{"formula": "monoclinic hafnium(IV) oxide", "sg": "P2_1/c", "case": "(C(O) + Si(Hf)) complex, charge -1, spin 1/2, on the O site with 4 Hf at a mean 2.20 Å, about C1 symmetry, nucleus: O with 3 Hf at 2.03 to 2.14 Å, 3.06 Å from the atom with the most spin", "xc": "HSE06", "remark": "this charge is never the stable one", "isotropic ¹⁷O hyperfine coupling a [MHz]": -8.47, "axial ¹⁷O hyperfine coupling b (A∥ = a + 2b) [MHz]": -3.69, "quadrupole coupling eQVzz/h of ¹⁷O [MHz]": -0.84, "field-gradient asymmetry η": 0.24, "net spin on the atom (in its Voronoi cell) [electrons]": 0.028, "net s spin on the atom (in its PAW sphere) [electrons]": 0.001}